## GeO5SrZr [No. 15]
DFT-HSE06 results
calculated minimum direct band gap: 5.46 eV
calculated band gap with SOC: 5.45 eV

## La2O5Ti [No. 63]
DFT-r2SCAN results
r2SCAN Boltzmann-transport lattice thermal conductivity κl along the best-conducting direction at room temperature: 4.68 W m⁻¹ K⁻¹

## CCo3Sc [No. 221]
DFT-r2SCAN results
width of the hyperbolic energy window: 0.00 eV
chroma C*: 4
lightness index L*: 75.3
redness (a*): 3
colour coordinate b*: 2
lowest principal plasma energy: 3.31 eV

## CsLiZnS2 [I-4m2], temperature: 300, mass of: Cs, mass: 23.0
Boltzmann equation in r²SCAN, with Cs's mass set to 23 results
wave-like tunneling fraction of the lattice thermal conductivity at room temperature from the Boltzmann transport equation in r2SCAN with the mass of one element altered: 2.37 %
relative weight of four-phonon processes in the scattering of heat-conducting phonons at room temperature after changing the mass of one atomic species (r2SCAN Boltzmann transport): 10.7 %
Λ50 at room temperature (phonon BTE, r2SCAN, mass of one element changed): 16.5 nm
κph,a (300 K, r2SCAN BTE, modified mass for one atomic species): 5.31 W m⁻¹ K⁻¹
κL along b at room temperature (r2SCAN, phonon BTE, modified mass for one element): 5.31 W m⁻¹ K⁻¹
r²SCAN Boltzmann transport lattice thermal conductivity κ_lat along c at room temperature with an artificial mass for one element: 1.50 W m⁻¹ K⁻¹

## Ag3KZn2 [No. 191]
DFT-r2SCAN results
density ρ: 6.62 g/cm³
formation energy with respect to competing phases: 40 meV per atom
atomisation energy per atom: 2.08 eV atom⁻¹
total DOS at the Fermi energy: 0.49 per eV per atom

## α-tin
r²SCAN+rVV10, with independent particles results
film extinction coefficient at 193 nm: 1.94
film n at 193 nm: 0.59
layer thickness d (OD = 3, λ = 193 nm): 60 nm

## BNTh [No. 63]
DFT-r2SCAN results
density ρ: 10.56 g/cm³
formation energy with respect to competing phases: 1 meV per atom
atomisation energy per atom: 6.98 eV atom⁻¹
total DOS at the Fermi energy: 0.27 per eV per atom

## NiO6Rh3 [No. 10]
DFT-r2SCAN results
density ρ: 7.21 g/cm³
formation energy with respect to competing phases: 62 meV per atom
atomisation energy per atom: 4.71 eV atom⁻¹
total DOS at the Fermi energy: 0.33 per eV per atom

## CHf3Sb [No. 63], (150)-oriented surface
DFT-r2SCAN results
surface formation energy: 1.64 J m⁻²

## Cu2GeMgSe4 [No. 121]
strained cells' stresses (r²SCAN+rVV10) results
P-wave modulus M as provided to AMSET: 99 GPa

## Hf2N4Sc3 [No. 12], (201)-oriented surface
DFT-r2SCAN results
workfunction: 3.07 eV

## BeTe2Zn [No. 115]
an optimally tuned hybrid with spin-orbit coupling results
calculated Eg: 2.65 eV

## Ag3La2RbTe8 [No. 8]
r²SCAN+rVV10 results
formation enthalpy: -0.82 eV atom⁻¹

## GeSiSe3 [P21/c], (010) surface
r²SCAN+D4 results
surface formation energy: 0.18 J m⁻²

## InLiS4Zn2 [No. 121]
phonons at Γ and the response to a field (r²SCAN+rVV10) results
static dielectric constant used in AMSET: 8.1
effective polar optical phonon energy ħω_po: 40 meV

## rocksalt tin selenide [No. 225]
r²SCAN+rVV10 results
shear elastic modulus: 33 GPa
Young's modulus E: 83 GPa
measured: SnSe (Pnma): shear modulus 9.7 GPa (ultrasonic pulse echo), Young's modulus 26.4 GPa (ultrasonic pulse echo)

## Ba2O8Ru3 [No. 12], (31-1)-oriented surface
DFT-r2SCAN results
surface formation energy: 0.80 J m⁻²

## CdPb7 [Fm-3m]
DFT-r2SCAN results
magnetization M: 0.00 μ_B/atom

## Ba2MnO3 [C2/c]
derived from displacements and Berry phases for the dielectric response (r²SCAN+U) results
ω_min of the polar optical modes: 89 1/cm

## Cr2O8SbY [No. 4]
r²SCAN+U results
shear elastic modulus: 34 GPa
Young's modulus E: 90 GPa

## Ag2CdS3SeSi [No. 8], (001)-oriented surface
DFT-r2SCAN results
surface formation energy: 0.32 J m⁻²

## Ni7PtSi8 [P-1], (1-11) surface, no spin
DFT-r2SCAN results
surface formation energy: 1.70 J m⁻²

## GdSn6V6 [No. 191]
DFT-r2SCAN results
mean atomic volume: 19.2 Å3/atom

## LaYO2(O2) [Cm]
DFT-HSE06 results
calculated minimum direct band gap: 5.55 eV
density ρ: 5.75 g/cm³
formation energy with respect to competing phases: 43 meV per atom